At the r²SCAN level, cubic MgPt₇ (space group #225) shows an imaginary part of the dielectric constant due to interband transitions at 0.5 eV of 99, an imaginary part of the dielectric constant due to interband transitions at 0.75 eV of 62, an imaginary part of the dielectric constant due to interband transitions at 1 eV of 44, an imaginary part of the dielectric constant due to interband transitions at 1.25 eV of 36, an imaginary part of the dielectric constant due to interband transitions at 1.5 eV of 24 and an imaginary part of the dielectric constant due to interband transitions at 2 eV of 15.
According to r²SCAN, tetragonal LaRhGeO (space group #129) has a formation energy from the elements of -2.1 eV per atom.